Computed values

SrCa5O6 in C2/m, -1.5% biaxial strain in the (001) plane | r2SCAN (remark: without LO-TO splitting) | highest Γ-point phonon frequency 493 cm⁻¹
Pd$_{2}$Au in Immm | HSE06 (remark: doubtful: it includes the strain energy of another functional's geometry) | formation energy -0.09 eV atom⁻¹
BaRhAl$_{2}$ in R$\bar{3}$m | r²SCAN-L | N(E) within ~0.2 eV of E$_{F}$ 0.737 states/eV per atom | mean Fermi velocity ⟨v$_{F}$⟩ 4.846 10⁵ m/s
SrMg$_{2}$InAl in I4mm | MS-B86bl (remark: doubtful: it includes the strain energy of another functional's geometry) | formation energy -0.22 eV atom⁻¹
Ca$_{2}$BiIO$_{6}$ in R3 | r2SCAN | directional harmonic mean hole mass ⟨1/m$_{h}$*⟩⁻¹ 0.395 m_e
NbWHfC3 in P3m1 | rev-vdW-DF2 | lowest zone-center optical phonon frequency (negative if imaginary) 82.01 cm⁻¹
LiAlSe2 in I-42d | r2SCAN | atomic volume 23.2 Å³/atom
CsAuO$_{2}$ in C2/m | HSE06 | calculated minimum direct band gap 2.980 eV
LuTi$_{2}$Ga$_{4}$ in I4/mmm, uniaxial [001] strain of +3.6% | HSE06 (remark: without LO-TO splitting) | highest Γ-point phonon frequency 281 cm⁻¹
Zr2Co2Ag in Immm, +0.75% biaxial strain in the (001) plane | HSE06 (remark: doubtful: it relaxed to a cell whose proportions differ from the given one's by over 8%) | calculated energy gap 0.00 eV
NaHSe (sodium hydrogen selenide) in R$\bar{3}$m | HSE06 | a-axis lattice constant 4.677 Å | unit-cell parameter c 18.67 Å | D$_{calc}$ 2.902 g/cm3 | mean NN distance 1.946 Å
MgCuInTe$_{3}$ in Cm | GW (G0W0 from HSE06) | calculated energy gap 1.49 eV